1. Tl6SeI4 (P4/mnc): BLYP (remark: it relaxed far from the starting structure) E_form -0.7 eV per atom; vs observed: formation enthalpy -609.7 kJ/mol (298 K, EMF)
2. wurtzite-stannite Cu2CdGeS4 (Pmn2_1): optB86b-vdW E_form -0.4 eV per atom
3. orthorhombic Ni3B (Pnma): revPBE+D3 E_form -0.3 eV per atom; vs observed: formation enthalpy -88.9 kJ/mol (orthorhombic, 298 K)
4. high-temperature Ru2Ge3: HSEsol E_form -0.5 eV per atom
5. monoclinic Cs2CO3 (P2_1/c): DFT-HSE06 E_form -1.8 eV per atom; vs observed: formation enthalpy -1.9687 eV/atom (298 K)
6. wurtz-stannite AgCd2GaS4: OFR2 E_form -0.6 eV per atom
7. cotunnite (PbCl2): BLYP E_form -1.3 eV per atom; vs observed: formation enthalpy -85.9 kcal/mol (single crystal, 298 K, emf)
8. Pb3(B3O7)(NO3) (Pnma): DFT-HSE06 E_form -1.6 eV per atom
9. A-type Ce2O3: DFT (LDA) E_form -3.5 eV per atom; vs observed: formation enthalpy -1796.2 kJ/mol (298 K)
10. orthorhombic Ba2YInTe5 (Cmc2_1): DFT-HSE06 E_form -1.5 eV per atom
11. orthorhombic Ni4B3: r²SCAN+D4 E_form -0.3 eV per atom; vs observed: formation enthalpy -179.1 kJ/mol (orthorhombic, 298 K)
12. Cs2ZnGe3Te8 (P212121): DFT-PBEsol E_form -0.4 eV per atom
13. trigonal MnI2 (P-3m1): DFT-PBEsol E_form -0.3 eV per atom; vs observed: formation enthalpy -59.3 kcal/mol, or -0.857 eV/atom (298 K)
14. Mg2Si (Fm-3m): revPBE+D3 E_form -0.2 eV per atom; vs observed: formation enthalpy -63.59 kJ/mol (cubic)
15. α-WCl6: HSEsol E_form -0.9 eV per atom; vs observed: formation enthalpy -602.5 kJ/mol (298 K)
16. trigonal MnBr2 (P-3m1): DFT-r2SCAN E_form -1.2 eV per atom; vs observed: formation enthalpy -384.2 kJ/mol, or -1.327 eV/atom (298 K)